Computed values

[SevenNet-0 (machine-learned potential)] NbMoGe₄ [#12]: arithmetic mean of the Voigt and Reuss shear moduli = 42.10 GPa, modulus of elasticity (Hill average) = 115.4 GPa, Poisson's ratio (Voigt–Reuss–Hill average) = 0.370, longitudinal wave velocity of the polycrystalline aggregate = 5.007 km/s, polycrystalline shear wave velocity = 2.273 km/s, Debye temperature (elastic) = 301.0 K
[r2SCAN+SOC] RhPt₂Zn [#65], -3% (001) biaxial strain: D(E) averaged from about 0.2 eV below to about 0.2 eV above E_F = 0.755 states/eV per atom, average electron speed at the Fermi level = 4.678 10⁵ m/s, strain energy per atom = 35.28 meV per atom, half-trace of the in-plane stress tensor (compression negative) = -12.63 GPa